Calculated properties

Compound & Symmetry & Functional & Result \\
\hline
titanium tin antimonide (Ti$_{5}$SnSb$_{2}$) & I4/mcm & r2SCAN & states at the Fermi level per eV per atom of its element (Ti 3d) 1.28; states at the Fermi level per eV per atom of its element (Sn 5s) 0.004; states at the Fermi level per eV per atom of its element (Sn 5p) 0.076; states at the Fermi level per eV per atom of its element (Sb 5s) 0.009; states at the Fermi level per eV per atom of its element (Sb 5p) 0.066 \\
C10H16BrCuN4Se2 & C2/c & r2SCAN+rVV10 & mean Bader basin volume (N) 10.9 Å³; mean Bader basin volume (H) 6.2 Å³; mean Bader basin volume (Cu) 19.2 Å³; mean Bader basin volume (C) 9.6 Å³; mean Bader basin volume (Se) 33.8 Å³; mean Bader basin volume (Br) 39.2 Å³ \\
Sc2ZnGa5 & Pbam & r2SCAN & colour CIELAB (L*) 87; colour CIELAB (a*) -2; colour CIELAB (b*) 0.00; colour CIELAB (C*) 2 \\
intermetallic HfNbMo & Amm2 & r2SCAN & interband ε2 (3 eV) 21; interband ε2 (5 eV) 9.1 \\
C$_{10}$H$_{18}$O$_{4}$Pb & P$\bar{1}$ & r2SCAN+rVV10 & elastic constant (C44) 5.1 GPa; elastic constant (C55) 9.4 GPa; elastic constant (C66) 3.6 GPa; elastic constant (C14) 0.6 GPa; elastic constant (C15) 1.2 GPa; elastic constant (C16) 0.7 GPa \\
copper magnesium manganese oxide (Cu$_{2}$MgMn$_{3}$O$_{8}$) & P4$_{3}$32 & HSE06 & calculated band gap 0.82 eV \\
radium telluride (Ra$_{2}$Te$_{3}$) & P$\bar{1}$ & r2SCAN+rVV10 & energy of formation -1.55 eV per atom \\
intermetallic TiPd$_{5}$Au$_{4}$ & C2/m & r2SCAN & absorption of a small sphere in water (400 to 700 nm) 14 μm²/μm³; absorption of a small sphere in water (700 to 1350 nm) 2.9 μm²/μm³ \\
manganese gold germanide (MnAu$_{14}$Ge) & Amm2 & r2SCAN & states at Fermi level with spin-orbit coupling 0.36 per eV per atom \\
manganese titanium fluoride (MnTiF$_{6}$) & Fm$\bar{3}$m & HSE06 & calculated band gap 4.00 eV \\
Sc$_{2}$Mg$_{2}$PdPt$_{2}$Zn & P$\bar{4}$m2 & r2SCAN & elastic constant (C11) 183 GPa; elastic constant (C12) 60.8 GPa; elastic constant (C13) 102 GPa; elastic constant (C33) 142 GPa; elastic constant (C44) 62.2 GPa; elastic constant (C66) 21.2 GPa \\
intermetallic TaNiIrZn & F$\bar{4}$3m & r2SCAN & electrons per atom (filled shells, Ta 5d) 4.2; band centre from the Fermi level (filled shells, Ta 5d) -3.51 eV; electrons per atom (filled shells, Ni 3d) 8.8; band centre from the Fermi level (filled shells, Ni 3d) -2.59 eV; electrons per atom (filled shells, Ir 5d) 8.1; band centre from the Fermi level (filled shells, Ir 5d) -3.69 eV \\